{"compound": "underdense amorphous InGaZnO4 of density 5.24 g/cm³", "system": "O atom (bonded to 1 In, 1 Ga and 1 Zn; 3.72 Å from the defect) at interstitial H (charge -1; as H on metal; nearest metals Zn at 1.7 Å, Zn at 1.8 Å, Ga at 3.3 Å, In at 3.5 Å and In at 3.6 Å)", "method": "LAK on r2SCAN geometries", "remark": "such values missed their lab check; a learned potential made the glass; usually not the lowest form at this charge; includes a lasting rearrangement of the glass", "oxygen-17 quadrupolar coupling C_Q [MHz]": 4.04}
{"compound": "amorphous indium-gallium oxide (3:1 In:Ga)", "system": "O atom (bonded to 4 In; 2.77 Å from the defect) at interstitial H (charge -1; as a hydroxyl; nearest metals In at 2.5 Å, In at 2.5 Å, In at 2.8 Å, In at 3.0 Å and In at 3.1 Å)", "method": "LAK on r2SCAN geometries", "remark": "such values missed their lab check; a learned potential made the glass; it may ionize in a larger cell; metals trap two of the electrons, and in HSE06 such forms are almost never as stable as charge +1; includes a lasting rearrangement of the glass", "oxygen-17 quadrupolar coupling C_Q [MHz]": -2.16}
{"compound": "amorphous indium-zinc oxide (5:1 In:Zn)", "system": "O atom (bonded to 3 In and 1 Zn; 3.25 Å from the defect) at an O vacancy (charge +2; the missing O was bonded to 4 In and 1 Zn; nearest metals Zn at 2.2 Å, In at 2.5 Å, In at 2.6 Å, In at 2.7 Å and In at 2.8 Å)", "method": "HSE06 on r2SCAN geometries", "remark": "such values missed their lab check; a learned potential made the glass", "oxygen-17 quadrupolar coupling C_Q [MHz]": -1.80}
{"compound": "In-Ga-Zn oxide (amorphous, 2:1:1 metal atomic ratio)", "system": "O atom (bonded to 3 In and 1 Ga; 2.66 Å from the defect) at interstitial H (charge -1; as a hydroxyl; nearest metals Ga at 2.4 Å, In at 2.7 Å, In at 2.9 Å, Zn at 2.9 Å and In at 3.1 Å)", "method": "DFT (r2SCAN)", "remark": "such values missed their lab check; a learned potential made the glass; the structure isn't a minimum in HSE06; it may ionize in a larger cell; metals trap two of the electrons, and in HSE06 such forms are almost never as stable as charge +1; includes a lasting rearrangement of the glass", "oxygen-17 quadrupolar coupling C_Q [MHz]": -2.72, "asymmetry ηQ of the quadrupole coupling tensor": 0.55}
{"compound": "In-Ga-Zn oxide (amorphous, 3:1:1 metal atomic ratio)", "system": "O atom (bonded to 2 In and 2 Zn at 2.06 to 2.17 Å), no defects, quench #4", "method": "LAK on r2SCAN geometries", "remark": "such values missed their lab check; a learned potential made the glass", "oxygen-17 quadrupolar coupling C_Q [MHz]": 3.14}
{"compound": "In-Ga-Zn oxide (amorphous, 1:2:1 metal atomic ratio)", "system": "O atom (bonded to 1 In, 1 Ga and 2 Zn at 1.89 to 2.15 Å), no defects, quench #2", "method": "DFT (r2SCAN)", "remark": "such values missed their lab check; a learned potential made the glass", "oxygen-17 quadrupolar coupling C_Q [MHz]": -3.21, "asymmetry ηQ of the quadrupole coupling tensor": 0.09}
{"compound": "amorphous In-Ga-Zn oxide (In:Ga:Zn = 1:3:2)", "system": "O atom (bonded to 2 In and 1 Zn at 1.92 to 2.06 Å), defect-free, quenched sample 4", "method": "DFT (r2SCAN)", "remark": "such values missed their lab check; a learned potential made the glass", "oxygen-17 quadrupolar coupling C_Q [MHz]": 6.19, "asymmetry ηQ of the quadrupole coupling tensor": 0.41}
{"compound": "In-Ga-Zn oxide (amorphous, 3:1:2 metal atomic ratio)", "system": "O atom (bonded to 1 In, 1 Ga and 2 Zn; 3.01 Å from the defect) at an O vacancy holding two H (charge 0; as two H on metals; the missing O was bonded to 2 In and 1 Ga; nearest metals Ga at 1.8 Å, In at 2.1 Å, In at 2.4 Å, Ga at 3.4 Å and Zn at 3.5 Å)", "method": "HSE06 on r2SCAN geometries", "remark": "such values missed their lab check; a learned potential made the glass", "oxygen-17 quadrupolar coupling C_Q [MHz]": -2.26}